Formula & Functional & Remark & Migration barrier of the P_Ir–V_Ir complex in the [310] direction [eV] & Migration barrier of the P_Ir–V_Ir complex in the [-130] direction [eV] & Activation energy for migration of the P interstitial or interstitialcy along [310] [eV] & Activation energy for migration of the P interstitial or interstitialcy along [-130] [eV] \\
\hline
boundary diffusion of P along the Σ5 (001) TGB in face-centered cubic Ir & RPBE & the same calculation in r2SCAN missed its lab check & 1.45 & 1.26 & 1.53 & 1.52 \\